1. Sb2SeTe2 (P-1), Cl substituting for Se (6-fold site), 1 in 6: HSE06+D3(BJ) calculated gap between filled and empty levels 0.000 eV
2. RbSb (P2$_1$2$_1$2$_1$), Sn substitutional on Sb (Sn$_{\mathrm{Sb}}$) (7-fold site), sublattice concentration 1/16: r²SCAN calculated gap between filled and empty levels 0.318 eV
3. Ga$_4$NAs$_3$ (Pm): DFT-LDA calculated gap between filled and empty levels 0.000 eV
4. Zn$_2$Ba$_2$AsSbF$_2$ (P4mm), Au substitutional on Zn (Au$_{\mathrm{Zn}}$), sublattice concentration 1/8: GGA-PBEsol calculated gap between filled and empty levels 0.000 eV
5. Sn7Ge9 (P1): r2SCAN0 calculated gap between filled and empty levels 0.000 eV
6. Al$_5$GaN$_3$P$_3$ (P3m1), In substitutional on Ga (In$_{\mathrm{Ga}}$), sublattice concentration 1/4: OFR2 calculated gap between filled and empty levels 0.000 eV
7. Pd$_3$CaS$_4$ (Pm$\bar{3}$n), N substitutional on S (N$_{\mathrm{S}}$), sublattice concentration 1/16: rev-vdW-DF2 (remark: doubtful: the moment doesn't fit the electron count, so bands are partly filled on this k-mesh) calculated gap between filled and empty levels 0.000 eV
8. chalcopyrite InCuSe$_2$, Re substitutional on In (Re$_{\mathrm{In}}$), sublattice concentration 1/8: r2SCAN+D3(BJ) calculated gap between filled and empty levels 0.000 eV
9. ordered CsCl$_{0.75}$Br$_{0.25}$ (Cmmm), Se substitutional on Cl (Se$_{\mathrm{Cl}}$) (site 2 of 2), sublattice concentration 1/12: DD-r2SCANH calculated gap between filled and empty levels 4.141 eV, net spin moment of the cell 1 μB, largest spin moment on one atom 0.523 μB
10. CaAuAs (P31m), neutral Au vacancy, 27-atom cell: optPBE-vdW calculated gap between filled and empty levels 0.000 eV
11. CaAs2 (P21/m), Bi substituting for As (site 2 of 2), 1 in 16: N12-SX calculated gap between filled and empty levels 0.000 eV
12. wurtzite-derived ZnSiN$_2$, Ru substitutional on Zn (Ru$_{\mathrm{Zn}}$), doped with 25% ruthenium: HSE calculated gap between filled and empty levels 0.821 eV, net spin moment of the cell 2 μB, largest spin moment on one atom 1.283 μB